Simulation summary

## KAlBi (space group No. 141)
r2SCAN results
crystallographic density Dx: 3.79 g cm⁻³
E_hull (compound itself excluded from the hull): 83 meV atom⁻¹
cohesive energy (E_coh): 2.52 eV atom⁻¹

## Co2HfIn (space group No. 225)
r2SCAN results
crystallographic density Dx: 11.19 g cm⁻³
E_hull (compound itself excluded from the hull): -58 meV atom⁻¹
cohesive energy (E_coh): 4.86 eV atom⁻¹
density of states at the Fermi energy: 0.27 per eV per atom

## Sc2IrO5 (space group No. 15)
r2SCAN results
crystallographic density Dx: 6.74 g cm⁻³
E_hull (compound itself excluded from the hull): 127 meV atom⁻¹
cohesive energy (E_coh): 6.31 eV atom⁻¹

## Lu2In3P5 (space group No. 6), spin polarisation off
r2SCAN+rVV10 results
crystallographic density Dx: 6.01 g cm⁻³
cohesive energy (E_coh): 4.34 eV atom⁻¹
density of states at the Fermi energy: 0.031 per eV per atom

## Co2PdPtGe2 (space group No. 11)
r2SCAN results
crystallographic density Dx: 11.68 g cm⁻³
E_hull (compound itself excluded from the hull): 126 meV atom⁻¹
cohesive energy (E_coh): 4.69 eV atom⁻¹
density of states at the Fermi energy: 0.34 per eV per atom

## Cr3In (space group No. 71)
r2SCAN results
crystallographic density Dx: 7.03 g cm⁻³
cohesive energy (E_coh): 3.08 eV atom⁻¹
density of states at the Fermi energy: 0.238 per eV per atom

## MgCoTe3 (space group No. 11)
r2SCAN+rVV10 results
crystallographic density Dx: 6.32 g cm⁻³
E_hull (compound itself excluded from the hull): 86 meV atom⁻¹
cohesive energy (E_coh): 3.30 eV atom⁻¹
density of states at the Fermi energy: 0.31 per eV per atom

## InRuO3 (space group No. 14)
r2SCAN results
crystallographic density Dx: 7.72 g cm⁻³
E_hull (compound itself excluded from the hull): 212 meV atom⁻¹
cohesive energy (E_coh): 4.69 eV atom⁻¹
density of states at the Fermi energy: 0.10 per eV per atom